| Compound | Case | Method | Remark | Relative energy with respect to the ferroelectric Pca2_1 film [meV per formula unit] |
|---|---|---|---|---|
| Hf0.5Zr0.5O2, tetragonal, S.G. P42/nmc, 6.25% of cation sites occupied by Ti | on a (111) polar-phase template at -1% epitaxial strain, in its own energetically favored orientation, one Hf15Zr15Ti2O64 quasirandom configuration | PBEsol | the same calculation in r2SCAN+rVV10 missed its lab check; the tetragonal cell is distorted, and is tetragonal only on average | 26.9 |
| monoclinic polymorph of HfO2 (space group P21/c) | epitaxial constraint: polar phase (101), biaxial strain -3%, orientation chosen by lowest energy for this phase | HSE06 on r2SCAN+rVV10 geometries | not checked against measurements; the monoclinic phase is strongly distorted | -51.6 |
| vacancy-compensated Ca-doped Pca2₁ HfO2, Ca on 3.12% of cation sites and vacancies on 1.56% of O sites | on a (111) polar-phase template at -3% epitaxial strain, in its own energetically favored orientation, one Hf31CaO63 quasirandom configuration | HSE06 on r2SCAN+rVV10 geometries | not checked against measurements | -0.7 |
| HfO2, tetragonal, S.G. P42/nmc, 6.25% of cation sites occupied by Ce | on a (111) polar-phase template at 0% epitaxial strain, in its own energetically favored orientation, one Hf30Ce2O64 quasirandom configuration | r2SCAN+rVV10 | this method missed its lab check | 67.9 |
| Ti-doped polar orthorhombic ZrO2 (Pca2₁) with Ti on 6.25% of cation sites | on a (111) polar-phase template at 0% epitaxial strain, in its own energetically favored orientation, one Zr30Ti2O64 quasirandom configuration | LDA | not checked against measurements | 0.0 |
| antipolar Pbca phase of HfO2 with Sr substituted on 3.12% of the cation sites and 1.56% of the O sites vacant for charge compensation | on a (001) polar-phase template at -3% epitaxial strain, in its own energetically favored orientation, one Hf31SrO63 quasirandom configuration | r2SCAN | not checked against measurements | -88.2 |
| vacancy-compensated Y-doped Pca2₁ ZrO2, Y on 6.25% of cation sites and vacancies on 1.56% of O sites | on a (111) polar-phase template at -1% epitaxial strain, in its own energetically favored orientation, one Zr30Y2O63 quasirandom configuration | HSE06 on r2SCAN+rVV10 geometries | not checked against measurements | -0.1 |
| antipolar Pbca phase of HfO2 with Ba substituted on 3.12% of the cation sites and 1.56% of the O sites vacant for charge compensation | on a (111) polar-phase template at +3% epitaxial strain, in its own energetically favored orientation, one Hf31BaO63 quasirandom configuration | LDA | not checked against measurements | -1.6 |
| monoclinic polymorph of Hf0.5Zr0.5O2 (space group P21/c) | on a (111) polar-phase template at -2% epitaxial strain, in its own energetically favored orientation, one Hf16Zr16O64 quasirandom configuration | PBEsol | not checked against measurements; the monoclinic phase is strongly distorted | 0.9 |
| Hf0.5Zr0.5O2, tetragonal, S.G. P42/nmc, 6.25% of cation sites occupied by Ge | on a (001) polar-phase template at -3% epitaxial strain, in its own energetically favored orientation, one Hf15Zr15Ge2O64 quasirandom configuration | r2SCAN+rVV10 | this method missed its lab check; the tetragonal cell is distorted, and is tetragonal only on average | -31.3 |
| antipolar Pbca phase of Hf0.5Zr0.5O2 with Sc substituted on 6.25% of the cation sites and 1.56% of the O sites vacant for charge compensation | on a (001) polar-phase template at +2% epitaxial strain, in its own energetically favored orientation, one Hf15Zr15Sc2O63 quasirandom configuration | PBEsol | not checked against measurements | -20.9 |
| Mg-doped Pbcn HfO2 (3.12 cat.% Mg) with compensating O vacancies on 1.56% of O sites | on a (001) polar-phase template at -3% epitaxial strain, in its own energetically favored orientation, one Hf31MgO63 quasirandom configuration | LDA | not checked against measurements | 70.4 |
| antipolar Pbca phase of Hf0.5Zr0.5O2 with Y substituted on 6.25% of the cation sites and 1.56% of the O sites vacant for charge compensation | on a (001) polar-phase template at -3% epitaxial strain, in its own energetically favored orientation, one Hf15Zr15Y2O63 quasirandom configuration | HSE06 on r2SCAN+rVV10 geometries | not checked against measurements | -81.3 |
| P21/c ZrO2 with 3.12% of the cations replaced by Mg, charge-balanced by O vacancies at 1.56% site concentration | on a (001) polar-phase template at -1% epitaxial strain, in its own energetically favored orientation, one Zr31MgO63 quasirandom configuration | LDA | not checked against measurements | -27.8 |
| monoclinic (P21/c) Hf0.5Zr0.5O2 with Mg on 3.12% of the cation sites and compensating vacancies on 1.56% of the O sites | clamped to the polar phase's (111) plane at 0% biaxial strain, in its own lowest orientation, one quasi-random Zr16Hf15MgO63 cell | r2SCAN+rVV10 | not checked against measurements; the monoclinic phase is strongly distorted | 46.7 |
| Ce-doped polar orthorhombic ZrO2 (Pca2₁) with Ce on 6.25% of cation sites | on a (001) polar-phase template at 0% epitaxial strain, in its own energetically favored orientation, one Zr30Ce2O64 quasirandom configuration | PBEsol | not checked against measurements | 0.0 |
| P21/c ZrO2 with 6.25% of the cations replaced by Al, charge-balanced by O vacancies at 1.56% site concentration | on a (001) polar-phase template at -1% epitaxial strain, in its own energetically favored orientation, one Zr30Al2O63 quasirandom configuration | HSE06 on r2SCAN+rVV10 geometries | not checked against measurements | -43.1 |
| antipolar Pbca phase of Hf0.5Zr0.5O2 with Gd substituted on 6.25% of the cation sites and 1.56% of the O sites vacant for charge compensation | on a (111) polar-phase template at 0% epitaxial strain, in its own energetically favored orientation, one Hf15Zr15Gd2O63 quasirandom configuration | PBEsol | not checked against measurements | -9.6 |
| vacancy-compensated Sc-doped Pca2₁ ZrO2, Sc on 6.25% of cation sites and vacancies on 1.56% of O sites | on a (111) polar-phase template at +1% epitaxial strain, in its own energetically favored orientation, one Zr30Sc2O63 quasirandom configuration | PBEsol | not checked against measurements | 0.0 |
| polar orthorhombic (Pca21) Hf0.5Zr0.5O2 with Ca on 3.12% of the cation sites and compensating vacancies on 1.56% of the O sites | clamped to the polar phase's (001) plane at -3% biaxial strain, in its own lowest orientation, one quasi-random Zr16Hf15CaO63 cell | HSE06 on r2SCAN+rVV10 geometries | not checked against measurements | -63.9 |
| Ti-doped polar orthorhombic HfO2 (Pca2₁) with Ti on 6.25% of cation sites | on a (111) polar-phase template at 0% epitaxial strain, in its own energetically favored orientation, one Hf30Ti2O64 quasirandom configuration | r2SCAN | not checked against measurements | 0.0 |
| monoclinic (P21/c) Hf0.5Zr0.5O2 with Ce on 6.25% of the cation sites | clamped to the polar phase's (001) plane at -3% biaxial strain, in its own lowest orientation, one quasi-random Hf15Zr15Ce2O64 cell | r2SCAN | not checked against measurements | -31.8 |
| monoclinic polymorph of ZrO2 (space group P21/c) | epitaxial constraint: polar phase (001), biaxial strain 0%, orientation chosen by lowest energy for this phase | r2SCAN+rVV10 | not checked against measurements | -30.3 |
| lanthanum-doped tetragonal Hf0.5Zr0.5O2 (space group P42/nmc) with La on 6.25% of its cation sites and compensating vacancies on 1.56% of its O sites | on a (111) polar-phase template at -1% epitaxial strain, in its own energetically favored orientation, one Hf15Zr15La2O63 quasirandom configuration | LDA | the same calculation in r2SCAN+rVV10 missed its lab check; the tetragonal cell is distorted, and is tetragonal only on average | -2.1 |